Computed values

CuSe2(101) on top of TbTe(100)
functional: r2SCAN+rVV10
work of separation (WoS): 2.04 J/m2
minimum distance across the interface d_min: 2.76 Å
V_CPD: 1.85 eV

GaSb/In0.875Ga0.125As0.5Sb0.5 heterojunction, coherently strained to (001)-oriented GaSb
functional: HSE06+SOC
conduction band offset E_c(second layer) − E_c(first layer): -0.589 eV
valence band offset E_v(first layer) − E_v(second layer): 0.122 eV
calculated band gap E_g of the first layer: 0.589 eV
calculated band gap E_g of the second layer: 0.122 eV

B13C2(01-12)/La2Si2O7(011) interface
functional: r2SCAN+rVV10 with HSE06 band edges
remark: this method failed a lab check: a barrier's change between two metals on one substrate
n-type Schottky barrier height: 2.87 eV
p-type Schottky barrier height: 4.07 eV

CuAl(11-2) on top of CuInS2(101)
functional: r2SCAN+rVV10
minimum distance across the interface d_min: 2.25 Å
interface dipole: -0.50 eV

RbHoS2(0001) on top of CrGeTe3(0001)
functional: r2SCAN+rVV10
work of separation (WoS): 0.32 J/m2
minimum distance across the interface d_min: 3.75 Å
interface dipole: -3.02 eV

CaSe(100) on top of Te(10-10)
functional: r2SCAN+rVV10
work of separation (WoS): 0.32 J/m2
minimum distance across the interface d_min: 3.34 Å
interface dipole: -0.35 eV

Pm-3m TmMg(100) on C2/c NdB3O6(10-1)
functional: r2SCAN+rVV10
remark: this method failed a lab check: work of separation
work of separation (WoS): 1.07 J/m2

a-GaInO3/SiGe3 insulator-semiconductor interface
functional: r²SCAN
remark: a learned potential made the glass; this method failed its lab check
ρ (insulator): 5.924 g/cm^3
insulator ε_∞: 3.960

Fm-3m PaAs(100) on Cmcm ZrSi(010)
functional: r2SCAN+rVV10
work of separation (WoS): 2.14 J/m2
minimum distance across the interface d_min: 2.67 Å
V_CPD: -1.25 eV

V5Si3(101)/BaAl2O4(0001) interface
functional: r2SCAN+rVV10 with HSE06 band edges
remark: this method failed a lab check: a barrier's change between two metals on one substrate
n-type Schottky barrier height: 1.39 eV
p-type Schottky barrier height: 4.25 eV

NiSi(011) on top of Ta3B2(100)
functional: r2SCAN+rVV10
work of separation (WoS): 5.28 J/m2
minimum distance across the interface d_min: 2.07 Å
V_CPD: 1.34 eV

interface between Ni(001) and ZnO(11−20)
functional: r2SCAN+rVV10
remark: this method failed a lab check: a work of adhesion's change between two substrates
interfacial cleavage energy: 2.05 J/m2
metal–substrate work of adhesion W_a (not exceeding 2σ_metal): 2.05 J/m2
contact angle θ: 107 degrees

Se in place of Ge or Si at the interface of Ti5Si3(0001) on Si0.5Ge0.5(111), 1.88×10¹⁴ per cm²
functional: r²SCAN
remark: another sort of site lies lower; a lone dopant may differ; an idealized interface; this method failed its lab check
ΔΦ_Bn (doped − undoped): -0.02 eV

ZnFe2O4(110) on top of cubic HfO2(110)
functional: r2SCAN+rVV10
work of separation (WoS): 1.84 J/m2
minimum distance across the interface d_min: 1.89 Å
interface dipole: 0.44 eV

largely disordered AlY in contact with a-ZrO2, with 2 interfacial O atoms per nm²
functional: r2SCAN with HSE06 band edges
remark: a learned potential made the glass; doubtful
p-type Schottky barrier height: 4.402 eV

amorphous Dy0.8Si0.2O1.6 on InP
functional: dielectric-dependent PBE0
remark: a learned potential made the glass; this method failed its lab check; 4f levels left out
calculated band gap of the dielectric: 6.121 eV